First-principles data

We ran r2SCAN-D4/SMD//B3LYP-D4 on Si–C bond cleavage in the SiC or SiCO cluster model Si(OH)3-CH2SiH3 by HF2⁻ in aqueous solution (no further explicit waters, etchant at 1 mol/L, associative path) (remark: this method missed its lab check; with so few waters the separated reactants lie too high, so the etchant seems too reactive) and found that its ΔG_RC relative to isolated reactants (T = 25 °C) is -10.5 kJ/mol, its G_rel of the 1st TS (forming Si–F bond, 25 °C, zero at separated reactants) is 36.9 kJ/mol, its relative Gibbs energy of the intermediate adduct (25 °C, separated reactants taken as zero) is 18.3 kJ/mol, its ΔG(isolated reactants → transition state 2) for Si–C cleavage accompanied by H transfer at 25 °C is 106.8 kJ/mol and its ΔG of the product complex vs. separated reactants (25 °C) is -108.6 kJ/mol.

We ran LC-ωPBE-D3(BJ)/SMD//B3LYP-D4 on the aqueous cleavage of the Ti-N bond of Ti(NH2)3-NHTi(NH2)3 (a cluster model of a nitrogen-rich nitride of Ti) by F⁻ (3 further explicit waters, etchant at 1 mol/L, a path on which the metal first binds the new group) (remark: this method missed its lab check; includes the metal's uptake of water; the metal may hold too few waters; forms with a further bridge, which can be much lower, were left out) and found that its ΔG_RC relative to isolated reactants (T = 25 °C) is -289.9 kJ/mol, its G_rel of the 1st TS (forming Ti–F bond, 25 °C, zero at separated reactants) is -274.8 kJ/mol, its Gibbs energy with respect to the infinitely separated reactants of the intermediate with the bond intact and a new group other than water coordinated to the metal at 25 °C is -321.8 kJ/mol and its ΔG of the product complex vs. separated reactants (25 °C) is -305.6 kJ/mol.

When the reaction of the OH⁻ anion with SiH2(OH)–Ge(SiH3)3 (model compound for SiGe) that cleaves the Si–Ge linkage in water (3 further explicit waters, etchant at 1 mol/L, direct path with no adduct) is calculated with r2SCAN-D4/SMD//B3LYP-D4 (remark: this method missed its lab check), the ΔG_RC relative to isolated reactants (T = 25 °C) is -19.8 kJ/mol, the Gibbs free energy of the first transition state (Si–O formation, Si–Ge cleavage and H transfer) relative to the separated reactants at 25 °C is 39.0 kJ/mol, the ΔG of the intermediate vs. separated reactants (bond broken, new group bound to the center, 25 °C) is -59.9 kJ/mol, the free energy of the hydrogen-transfer transition state TS2 with respect to the isolated reactants at 25 °C is -37.0 kJ/mol and the ΔG of the product complex vs. separated reactants (25 °C) is -76.7 kJ/mol.

We ran ωB97M-V/C-PCM//B3LYP-D4 on the aqueous cleavage of the Si-F bond of Si(OH)F2-F by water (helped by HF) (3 further explicit waters, etchant at 1 mol/L, associative path) (remark: this method missed its lab check) and found that its ΔG_RC relative to isolated reactants (T = 25 °C) is 39.1 kJ/mol, its free-energy difference at 25 °C (first intermediate, an adduct, minus separated reactants) is 20.2 kJ/mol, its Gibbs energy ΔG of the 2nd intermediate (addition complex) relative to the infinitely separated reactants at 25 °C is 25.8 kJ/mol, its Gibbs free energy at 25 °C of the 3rd activated complex (Si-F bond scission plus 3 hydrogen transfers) minus that of the isolated reactants is 55.6 kJ/mol and its ΔG of the product complex vs. separated reactants (25 °C) is 28.7 kJ/mol.

When HF2⁻-induced Si–O bond scission in Si(OSiH3)2(CH3)–OSiH3 (low-k OSG cluster model) in aqueous solution (3 further explicit waters, etchant at 1 mol/L, associative path) is calculated with ωB97M-V/SMD//B3LYP-D4 (remark: this method missed its lab check), the ΔG_RC relative to isolated reactants (T = 25 °C) is 31.2 kJ/mol, the G_rel of the 1st TS (forming Si–F bond, 25 °C, zero at separated reactants) is 61.1 kJ/mol, the relative Gibbs energy of the intermediate adduct (25 °C, separated reactants taken as zero) is 51.2 kJ/mol, the Gibbs energy of the Si–O cleavage/H-transfer transition state TS2 at 25 °C relative to the reactants at infinite separation is 61.5 kJ/mol and the ΔG of the product complex vs. separated reactants (25 °C) is 32.2 kJ/mol.

We ran ωB97M-V/SMD//B3LYP-D4 on the aqueous cleavage of the Ge-O bond of GeF3-OSiH3 (a cluster model of SiGe's oxide) by HF (3 further explicit waters, etchant at 1 mol/L, associative path) (remark: this method missed its lab check) and found that its ΔG_RC relative to isolated reactants (T = 25 °C) is 35.2 kJ/mol, its free-energy difference at 25 °C (first intermediate, an adduct, minus separated reactants) is -13.6 kJ/mol, its free energy of the second transition state (Ge–F bond formation and hydrogen transfer) with respect to the isolated reactants at 25 °C is -1.2 kJ/mol, its Gibbs energy ΔG of the 2nd intermediate (addition complex) relative to the infinitely separated reactants at 25 °C is -42.6 kJ/mol, its G(INT3, adduct) − G(separated reactants) at 25 °C is -51.4 kJ/mol and its Gibbs free energy of the fourth intermediate (adduct) relative to the separated reactants at 25 °C is -26.5 kJ/mol.

We ran r2SCAN-D4/SMD//B3LYP-D4 on the aqueous cleavage of the Zn-O bond of Zn(OH)(H2O)2-OZn(OH)(H2O)2 (a cluster model of an oxide of In, Ga, Zn or Sn, such as IGZO or ITO) by NH2OH (by its O) (3 further explicit waters, etchant at 1 mol/L, a path on which the metal first binds the new group) (remark: this method missed its lab check; includes the metal's uptake of water; the metal may hold too few waters; forms with a further bridge, which can be much lower, were left out) and found that its ΔG_RC relative to isolated reactants (T = 25 °C) is -20.4 kJ/mol, its G_rel of the 1st TS (forming Zn–O bond, 25 °C, zero at separated reactants) is 2.8 kJ/mol, its Gibbs energy with respect to the infinitely separated reactants of the intermediate with the bond intact and a new group other than water coordinated to the metal at 25 °C is -20.7 kJ/mol, its G(TS2) − G(separated reactants) for the Zn–O bond-breaking step at 25 °C is 14.6 kJ/mol and its ΔG of the product complex vs. separated reactants (25 °C) is 4.2 kJ/mol.

When Si–Si oxidation in SiH2F–SiH3 (Si cluster model) by CH3COOOH(aq) (3 further explicit waters, etchant at 1 mol/L, multistep oxidation) is calculated with LC-ωPBE-D3(BJ)/SMD//B3LYP-D4 (remark: this method missed its lab check), the ΔG_RC relative to isolated reactants (T = 25 °C) is 23.6 kJ/mol, the ΔG(separated reactants → TS1) for Si-O formation with 2 H transfers at 25 °C is 35.6 kJ/mol, the relative Gibbs energy of the intermediate adduct (25 °C, separated reactants taken as zero) is 33.8 kJ/mol, the relative Gibbs energy of TS2 at 25 °C (forming Si–O, breaking Si–Si and O–O, 2 H transfers, separated reactants = 0) is 93.9 kJ/mol and the ΔG of the product complex vs. separated reactants (25 °C) is -507.9 kJ/mol.

We ran DLPNO-CCSD(T)/CBS//B3LYP-D4 plus ωB97M-V/SMD solvation on the aqueous cleavage of the Si-H bond of Si(OSiH3)(SiH3)2-H (a cluster model of silicon's native oxide) by F⁻ (3 further explicit waters, etchant at 1 mol/L, associative path) (remark: this method missed its lab check) and found that its ΔG_RC relative to isolated reactants (T = 25 °C) is 25.3 kJ/mol, its relative Gibbs energy of the intermediate adduct (25 °C, separated reactants taken as zero) is 35.3 kJ/mol, its relative Gibbs energy of TS2 (Si-H cleavage and H transfer, 25 °C, separated reactants = 0) is 99.5 kJ/mol and its ΔG of the product complex vs. separated reactants (25 °C) is -37.6 kJ/mol.

When the cleavage of the Si–O bond by aqueous F⁻ in the SiF3-OSi(OSiH3)3 cluster model of SiO2 (3 further explicit waters, etchant at 1 mol/L, associative path) is calculated with PBE0-D3(BJ)/SMD//B3LYP-D4 (remark: this method missed its lab check), the ΔG_RC relative to isolated reactants (T = 25 °C) is 39.5 kJ/mol, the free-energy difference at 25 °C (first intermediate, an adduct, minus separated reactants) is -29.8 kJ/mol, the Gibbs energy of the Si–O bond-forming transition state (TS2) at 25 °C measured from the reactants at infinite separation is -10.7 kJ/mol, the Gibbs energy ΔG of the 2nd intermediate (addition complex) relative to the infinitely separated reactants at 25 °C is -27.0 kJ/mol, the ΔG‡ of TS3 (step with 3 H transfers) with respect to the separated reactants at 25 °C is 5.2 kJ/mol and the G(INT3, adduct) − G(separated reactants) at 25 °C is 0.0 kJ/mol.

When the HF2⁻-induced splitting of the Si–N bond of the water-solvated silicon nitride cluster Si(NHSiH3)(NH2)2-NH2 (3 further explicit waters, etchant at 1 mol/L, associative path) is calculated with r2SCAN-D4/SMD//B3LYP-D4 (remark: this method missed its lab check), the ΔG_RC relative to isolated reactants (T = 25 °C) is 8.0 kJ/mol, the G_rel of the 1st TS (forming Si–F bond, 25 °C, zero at separated reactants) is 22.1 kJ/mol, the relative Gibbs energy of the intermediate adduct (25 °C, separated reactants taken as zero) is -33.1 kJ/mol, the G(TS2) − G(separated reactants) for the Si–N bond-breaking step at 25 °C is -17.9 kJ/mol and the ΔG of the product complex vs. separated reactants (25 °C) is -40.5 kJ/mol.

We ran ωB97M-V/C-PCM//B3LYP-D4 on acidic Si-O hydrolysis of Si(OH)3-OSn(OH)3 (Sn silicate cluster) with H3O⁺(aq) (3 further explicit waters, etchant at 1 mol/L, associative path) (remark: this method missed its lab check; includes the metal's uptake of water; the metal may hold too few waters; forms with a further bridge, which can be much lower, were left out) and found that its ΔG_RC relative to isolated reactants (T = 25 °C) is -55.2 kJ/mol, its G_rel of the 1st TS (forming Si–O bond, 25 °C, zero at separated reactants) is 11.0 kJ/mol, its free-energy difference at 25 °C (first intermediate, an adduct, minus separated reactants) is 9.6 kJ/mol, its free energy of the hydrogen-transfer transition state TS2 with respect to the isolated reactants at 25 °C is 15.8 kJ/mol, its Gibbs energy ΔG of the 2nd intermediate (addition complex) relative to the infinitely separated reactants at 25 °C is 0.7 kJ/mol and its ΔG‡ for Si-O bond cleavage via TS3 measured from the separated reactants at 25 °C is 6.3 kJ/mol.